Calculated properties

Q: What does r²SCAN on r²SCAN+rVV10 geometries give for intact adsorbed SiCl2 on bare Mo(110) (coverage 0.89 per nm²) (remark: at best metastable, as a reacted form is lower)?
A: The work function after adsorption is 4.56 eV.

Task: estimate the r²SCAN on r²SCAN+rVV10 geometries result for reacted BiCl3 (split into Bi (on Cu) and 3 × Cl (on Cu)) on Cu(111) (clean surface) (1.14 nm⁻² coverage) (remark: other products may be lower).
Answer: work function after adsorption 4.92 eV

Q: What does r²SCAN on r²SCAN+rVV10 geometries give for intact adsorbed SiCl4 on W(110) (clean surface) (0.88 nm⁻² coverage) (remark: at best metastable, as a reacted form is lower)?
A: The work function after adsorption is 4.04 eV.

Task: estimate the r²SCAN on r²SCAN+rVV10 geometries result for the adsorbed product of the step Cu(acac)2 → Cu(acac)* + acac* on Rh(111) (clean surface) (1.01 nm⁻² coverage) (remark: the product may have lower forms).
Answer: work function after adsorption 4.03 eV